| compound | system | theory | remark | result |
|---|---|---|---|---|
| bare Cu(111) surface | C atom (in C5H5; bonded to H and 2 C, and to Cu of the surface; one of 5 alike) of reacted LaCp3 (split into C10H10La (on Cu) and C5H5 (on Cu)), coverage 1.14 per nm² | r2SCAN+rVV10 | other products may be lower | C–H bond length 1.09 angstrom; shortest C–C bond length 1.43 angstrom; maximum C–C bond length 1.44 angstrom; C–Cu(surf) bond length 2.18 angstrom; height above the topmost non-hydrogen atom of the adsorbate-free surface 2.2 angstrom |
| bare 4H-SiC(11-20) | C atom (bonded to H and 2 C, and to C of the surface) of intact adsorbed aniline, coverage 0.93 per nm² | r2SCAN+rVV10 | - | C–H bond length 1.09 angstrom; shortest C–C bond length 1.57 angstrom; maximum C–C bond length 1.59 angstrom; d(C–C) to the surface 1.64 angstrom; height above the topmost non-hydrogen atom of the adsorbate-free surface 1.2 angstrom |